{"compound": "the gas-phase dissociative ionization e⁻ + SiF4 → SiF3⁺ + F + 2 e⁻", "method": "r2SCAN-D4//ωB97X-D3(BJ)", "remark": "not checked against measurements", "thermochemical threshold E_th(0 K) [eV]": 16.09}
{"compound": "isolated Ca⁰–Hg⁰ atom pair", "system": "lowest-energy electronic solution found, interaction potential in units of the bare nucleus–nucleus Coulomb energy", "method": "scalar-relativistic r2SCAN", "remark": "not checked against measurements", "screening function of the repulsive pair potential at 0.3 Å": 0.119, "screening function of the repulsive pair potential at 0.35 Å": 0.0932, "screening function of the repulsive pair potential at 0.4 Å": 0.0735, "screening function of the repulsive pair potential at 0.45 Å": 0.0585, "screening function of the repulsive pair potential at 0.5 Å": 0.0473, "screening function of the repulsive pair potential at 0.6 Å": 0.0321}
{"compound": "the gas-phase dissociative electron attachment e⁻ + FeI2(CO)2 → FeI(CO)2 + I⁻", "method": "ωB97M-V//ωB97X-D3(BJ)", "remark": "not checked against measurements; a ground state's spin is unsure", "thermochemical threshold E_th(0 K) [eV]": -0.89}
{"compound": "NH₃-mediated W–O bond hydrolysis in WO₂(OH)–OWO₂OH (WO₃ cluster model) in water", "system": "with 3 extra water molecules treated explicitly, 1 mol L⁻¹ etchant, via hydrolysis", "method": "PBE0-D3(BJ)/SMD//B3LYP-D4", "remark": "this method missed its lab check; the metal has fewer neighbors than in many solids, so may react far more easily than its film; the metal may hold too few waters; ωB97M-V's barriers on metals are below measured ones; forms with a further bridge, which can be much lower, were left out", "activation free energy at 25 °C (largest rise from the reactants or any earlier minimum) [kJ/mol]": 36.9, "common logarithm of the transition-state theory (TST) rate per bond per second in 1 molar etchant at 25 °C": 6.3}
{"compound": "tetragonal KNbO₃(001) film (space group P4mm) between two short-circuited VO₂-terminated SrVO₃(001) electrodes", "system": "single-domain KO-terminated slab, 17 cation layers thick, cubic perovskite SrVO₃ constrained to the slab's in-plane lattice, abrupt contacts", "method": "LDA on r2SCAN+rVV10 geometries", "remark": "the same calculation in HSE06 missed its lab check; sensitive to the k-mesh; sensitive to spin; carriers spilled into the film in r2SCAN+rVV10, so barriers and fields reflect a pinned band edge, not the interface", "electron Schottky barrier height with polarization pointing away from the interface [eV]": -0.04, "electron barrier height for polarization directed toward the interface [eV]": -0.22, "depth of the valence-band maximum below the electrode Fermi level (P away from the interface) [eV]": 1.57, "p-type Schottky barrier with polarisation pointing towards the interface [eV]": 1.74}
{"compound": "hexagonal AlN (aluminum nitride)", "space_group": "P6₃mc", "system": "Si_N at the (0001) I1 stacking fault, q = -1", "method": "DFT-r2SCAN", "silicon Bader net charge at the nearest site to the fault plane [e]": -2.82, "nearest-neighbour distance of Si at the site closest to the fault plane [Å]": 2.197, "net atomic charge of Si from Bader analysis, far from the fault [e]": -2.84, "d_NN(Si) far from the fault [Å]": 2.191}
{"compound": "monoclinic hafnium oxide", "space_group": "P2₁/c", "system": "Ir at the Hf position, spin magnetic moments of 3 and 2 μB in charge states +2 and +1, respectively, metastable in charge state +1", "method": "DFT-r2SCAN", "remark": "the spin is unsure; the host also self-traps holes; such barriers missed their lab check, and real ones can be far lower", "E_b,p (classical, CC diagram, q = +1 before capture) [eV]": 0.02, "Marcus barrier for valence-band hole capture by the +1 charge state [eV]": 0.02}
{"compound": "Al(CH₃CH(CH₂)CH₃)2Cp adsorbate on the (110) face of CoAl terminated by aluminum and cobalt", "method": "rev-vdW-DF2", "remark": "this method missed its lab check", "formation energy referenced to the free CpAl(CH₃CH(CH₂)CH₃)2 molecule [eV]": -3.00, "formation energy (reference species: Al(s), CH₄(g), H₂(g)) [eV]": 7.89}